Calculated properties

Au3Ag3In2 in P3m1, (11-20) surface, 5.9 Å film by HSE06 hybrid DFT => calculated band gap 0.00 eV
Ca2MgCu2 in P-3m1, #164, Cd atom occupying a Mg lattice site (Cd_Mg), sublattice concentration 1/6 by HSE06 hybrid DFT => substitutional energy -0.09 eV
rock-salt TaC in Fm-3m, S substituting for C, 1 in 27 by DFT (PBEsol) => mean density of states in a window of roughly ±0.4 eV centred on EF 0.323 states/eV per atom
CdIn2O4 in I41/amd, #141, Na atom occupying an In lattice site (Na_In), sublattice concentration 1/8 by r2SCAN meta-GGA => calculated widest band gap in the vicinity of the Fermi level 1.319 eV, calculated ε(lowest unoccupied) − ε(highest occupied) 0.000 eV
(10-10)-oriented La3Pt2NiSn3 surface in P-62m, #189, 19.7 Å slab by r2SCAN meta-GGA => mean density of states in a window of roughly ±0.2 eV centred on EF 0.407 states/eV per atom
BaMgGa3 in I-4m2, neutral B interstitial, 25-atom cell by HSEsol => mean density of states in a window of roughly ±0.4 eV centred on EF 0.296 states/eV per atom
Ba6CaMg, (100)-oriented film, ~10 Å slab cut parallel to {110} of the tetragonal parent structure, with Li occupying the outermost Ca sites by DFT (PBEsol) => E_vac − EF 2.46 eV
L12 VRh3, Sn atom occupying a vanadium lattice site (Sn_V), sublattice concentration 1/8 by DFT (PBEsol) => mean density of states in a window of roughly ±0.4 eV centred on EF 0.739 states/eV per atom
Hf4ZrS8Te2, neutral Zr on the Hf site (Zr_Hf) (5-fold site) in a sheet, 30-atom simulation cell, with respect to the elemental phases by HSE06 hybrid DFT => formation energy -0.02 eV
CrPt3 in I4/mmm, #139, neutral Pt on the Cr site (Pt_Cr), calculated in a cell of 32 atoms by HSE06 hybrid DFT => mean density of states in a window of roughly ±0.4 eV centred on EF 0.707 states/eV per atom, spin polarization near the Fermi level -1.63 %, total spin magnetic moment of the cell 4.256 μB, largest local magnetic moment (spin contribution) 3.495 μB
SnGe3 in C2, (100) surface, 16.7 Å film, hydrogen-capped by r2SCAN meta-GGA => distance between the slab's top and bottom atomic planes, not counting H 14.74 Å, minimum pair distance r_min (H atoms omitted) 2.437 Å
Sc4Pt2CuZn in C2/m, #12 by HSE06 hybrid DFT => calculated band gap 0.00 eV